DFT results

With r2SCAN+U, we obtain for Ba2NiOsO6 in Fm-3m an elastic constant (C11) of 206 GPa, an elastic constant (C12) of 115 GPa and an elastic constant (C44) of 87.2 GPa.